Calculated properties

| compound | symmetry | theory | average electron effective mass [m₀] |
|---|---|---|---|
| RbKZn₂Sb₂ | P3̄m1, no. 164 | r²SCAN+rVV10 | 0.10 |
| Ti₂GeO₆ | Ibam, no. 72 | r²SCAN | 2.70 |